r2SCAN predicts that B-Ta₂O₅ [C2/c] (9 GPa) has a longest Ta bond length in the first coordination shell of 2.130 Å and a change in cell volume of -6.049 %.